Calculated properties

According to r²SCAN, FrCm(SO4)2 (P-3, no. 147) has a separation of the two highest valence bands in the VBM spin channel of 0.06 eV.

According to r2SCAN+rVV10, BiSbO3 (Pnnm, no. 58) has an elastic modulus c44 of 4.0 GPa, an elastic modulus c55 of 14.2 GPa and an elastic modulus c66 of 22.0 GPa.

According to r2SCAN+rVV10, NH4VO3 (Pbcm) has a N 2p electron count per atom (filled states) of 4.2, an occupied N 2p band centre relative to the VBM of -6.77 eV, a H 1s electron count per atom (filled states) of 0.4, an occupied H 1s band centre relative to the VBM of -6.79 eV, a V 3d electron count per atom (filled states) of 3.0 and an occupied V 3d band centre relative to the VBM of -2.79 eV.

According to r2SCAN+SOC, CsSbS6 (P2_1/c, no. 14) has a VB spin splitting of 0.00 meV, a coefficient α of the SOC-induced valence-band spin splitting of 0.00 eV Å, a spin splitting of the conduction band of 0.00 meV and a SOC-induced spin-splitting parameter α (conduction band) of 0.00 eV Å.

At the r²SCAN level, Ba2PdAu (P21/m) shows a modulus of rigidity of 14.7 GPa, a modulus of elasticity in tension of 38.5 GPa, a Poisson's ratio of 0.31, a mass density of 7.43 g cm⁻³, a hydrostatic bulk modulus of 33.0 GPa and a universal anisotropy factor AU of 0.24.

According to r²SCAN, Sc4TiAl5 (P4/mmm) has a volume scaling exponent of the magnetic moment of 2.43 and a hydrostatic bulk modulus of 84.7 GPa.

At the r2SCAN+SOC level, In3CuP2Te2 (P-4m2, no. 115) shows a VB spin splitting of 1 meV, a coefficient α of the SOC-induced valence-band spin splitting of 0.20 eV Å and a spin splitting of the conduction band of 0.00 meV.

At the r²SCAN level, Ta2Co3S8 (Pbam, no. 55) shows an on-site magnetic moment m_Ta of -0.07 μB.